Computed values

interfacial indium impurity on silicon lattice sites, NiSi(212) on Si(001), 1.69×10¹⁴ per cm² / HSE06 (remark: an idealized interface; the same calculation in r2SCAN failed its lab check) / Φ<sub>Bn</sub>: 0.72 eV / φ<sub>B</sub>,p: 0.43 eV
gallium arsenide/amorphous magnesium oxide interface / r2SCAN with hybrid band edges (remark: a learned potential made the glass; this method failed its lab check) / CBO (MgO − GaAs): 1.651 eV / VBO (GaAs − MgO): 2.778 eV [experiment: the interface of GaAs with MgO: valence band offset 4.2 eV (GaAs's edge is the higher, n-type GaAs); the interface of MgO with GaAs: conduction band offset 2.2 eV (in size, (001) face, MgO on GaAs(001), photoemission)]
scandium monosilicide/c-BN(110) stack / r2SCAN with HSE06 band edges (remark: this method failed its lab check) / n-SBH: 2.64 eV / p-SBH: 3.14 eV
zirconium carbide/aluminum phosphide (110) stack / r2SCAN with HSE06 band edges (remark: this method failed a lab check: a barrier's change between two contacts on one III–V crystal; this method failed a lab check: a barrier's change between two nitrides or other such compounds on Si or Ge) / n-SBH: 0.53 eV / p-SBH: 1.73 eV
cubic MgRh<sub>2</sub>O<sub>4</sub>(100) covered by cubic NiMnSb(100) / r2SCAN+rVV10 with HSE06 band edges (remark: this method failed a lab check: a barrier's change between two metals on one substrate) / n-SBH: 1.34 eV / p-SBH: 1.78 eV
ML antimonene/zirconium silicon sulfide interface / r2SCAN+rVV10 with HSE06 band edges (remark: this method failed a lab check: a barrier's change between two contacts, against spectra) / n-SBH: 1.244 eV / p-SBH: 0.225 eV
cubic zinc gallate (100) covered by rock-salt thorium monophosphide (100) / r2SCAN+rVV10 with HSE06 band edges (remark: this method failed a lab check: a barrier's change between two metals on one substrate) / n-SBH: 0.65 eV / p-SBH: 3.77 eV
orthorhombic potassium niobate (010) covered by C15 NdPt<sub>2</sub>(110) / r2SCAN+rVV10 with HSE06 band edges (remark: this method failed a lab check: a barrier's change between two metals on one substrate; 4f levels left out) / n-SBH: -0.08 eV / p-SBH: 3.37 eV
cubic gadolinium oxide (110) covered by tetragonal titanium aluminide (101) / r2SCAN+rVV10 with HSE06 band edges (remark: this method failed a lab check: a barrier's change between two metals on one substrate; 4f levels left out) / n-SBH: 1.46 eV / p-SBH: 3.93 eV
chromium/beryllium telluride (110) stack / r2SCAN with HSE06 band edges (remark: this method failed a lab check: a barrier's change between two contacts on one III–V crystal; this method failed a lab check: a barrier's change between two nitrides or other such compounds on Si or Ge) / n-SBH: 1.10 eV / p-SBH: 1.30 eV
hafnium oxide (111) (baddeleyite type)/hafnium(0001) interface / r2SCAN+rVV10 with HSE06 band edges / n-SBH: 1.22 eV [experiment: Hf on HfO2: Schottky barrier for electrons 2.15 eV (passive film grown on the metal, in electrolyte, internal photoemission)]
carbon(110) (diamond type)/lead(111) interface / r2SCAN+rVV10 with HSE06 band edges / n-SBH: 4.00 eV
gallium arsenide/amorphous La<sub>0.7</sub>Ga<sub>0.3</sub>O<sub>1.5</sub> interface / r2SCAN with hybrid band edges (remark: a learned potential made the glass; this method failed its lab check) / CBO (La<sub>0.7</sub>Ga<sub>0.3</sub>O<sub>1.5</sub> − GaAs): 1.787 eV / VBO (GaAs − La<sub>0.7</sub>Ga<sub>0.3</sub>O<sub>1.5</sub>): 2.287 eV
gallium antimonide/amorphous Mg<sub>0.6</sub>Ga<sub>0.4</sub>O<sub>1.2</sub> interface / r2SCAN with hybrid band edges (remark: a learned potential made the glass; this method failed its lab check) / CBO (Mg<sub>0.6</sub>Ga<sub>0.4</sub>O<sub>1.2</sub> − GaSb): 0.905 eV / VBO (GaSb − Mg<sub>0.6</sub>Ga<sub>0.4</sub>O<sub>1.2</sub>): 3.893 eV
vanadium digermanide/InGaP<sub>2</sub>(001) stack / r2SCAN with HSE06 band edges (remark: this method failed its lab check) / n-SBH: 0.85 eV / p-SBH: 0.88 eV
Ni(111) on SiC(110) (zinc blende structure) / r2SCAN+rVV10 with HSE06 band edges / n-SBH: 0.63 eV [experiment: Ni on SiC (4H): Schottky barrier for electrons 1.6 eV (film, 298 K, n-type epilayer 20 um, ideality factor 1.2, I-V)]